Simulation summary

PBE+D4 run on In3Al2GaSe4Te2, nanosheet, +3% uniaxial strain along the shortest lattice vector finished: electron affinity = 4.2 eV
DFT (LDA) run on Bi3SbS6, sheet (remark: doubtful) finished: electron affinity = 5.5 eV
DFT-HSE06 run on ordered W0.5Mo0.5S2, nanosheet, +1.5% in-plane uniaxial strain perpendicular to the shortest lattice vector finished: electron affinity = 4.2 eV
DFT-PBEsol run on molybdenum diselenide (MoSe2), nanosheet finished: electron affinity = 3.8 eV
DFT-PBEsol run on VSeTe, nanosheet, in-plane ε_xx = ε_yy = +1% finished: electron affinity = 5.2 eV
DFT-HSE06 run on BiSbS3, nanosheet (remark: doubtful) finished: electron affinity = 5.1 eV
HSE06@PBE run on Sb2OTe2, nanosheet, in-plane ε_xx = ε_yy = -0.75% finished: electron affinity = 3.5 eV
DFT-HSE06 run on WSeTe, nanosheet, in-plane ε_xx = ε_yy = +3% (remark: doubtful) finished: electron affinity = 3.6 eV
DFT-PBE run on tungsten telluride (WTe2), nanosheet finished: electron affinity = 3.6 eV
DFT-PBE run on In2GaSb3S9, nanosheet (remark: doubtful) finished: electron affinity = 4.5 eV
DFT-r2SCAN run on vanadium(III) oxybromide (VOBr), nanosheet, in-plane ε_xx = ε_yy = +4% finished: electron affinity = 5.5 eV
DFT (LDA) run on ordered Hf0.5Zr0.5S2, nanosheet, +1.2% uniaxial strain along the shortest lattice vector finished: electron affinity = 5.5 eV
DFT-PBEsol run on indium monosulfide (InS), nanosheet finished: electron affinity = 4.5 eV
HSEsol run on BiIn2SbTe6, sheet, +1% uniaxial strain along a shortest lattice vector (remark: doubtful) finished: electron affinity = 5.3 eV
HSE06@PBE run on ordered PbS0.5Se0.5, nanosheet, -1% in-plane uniaxial strain perpendicular to the shortest lattice vector (remark: doubtful) finished: electron affinity = 2.9 eV
DFT-PBEsol run on GeBi2Te4, nanosheet (remark: doubtful) finished: electron affinity = 4.8 eV
WC run on AuBr, sheet, +6% uniaxial strain in its plane, at right angles to a shortest lattice vector, other dimensions held finished: electron affinity = 3.1 eV
PBEsol+D3(BJ) run on Bi3SbSe6, nanosheet finished: electron affinity = 4.9 eV
WC run on MnBiSbSe4, sheet finished: electron affinity = 4.5 eV
DFT-PBE run on LiCuBr2, nanosheet, -0.5% in-plane uniaxial strain perpendicular to the shortest lattice vector (remark: doubtful: the reference from which the result counts may be unsound) finished: electron affinity = 3.2 eV
HSE06@PBE run on Ga3Se2S, sheet, -1.5% biaxial strain in its plane finished: electron affinity = 3.4 eV
DFT-r2SCAN run on ordered AlTe0.25S0.25Se0.5, nanosheet (remark: doubtful) finished: electron affinity = 3.8 eV
DFT-PBE run on Mo3S5Se, nanosheet (remark: doubtful) finished: electron affinity = 3.8 eV
DFT-PBE run on InCr3O4Cl4, nanosheet, in-plane ε_xx = ε_yy = +0.75% (remark: doubtful) finished: electron affinity = 4.6 eV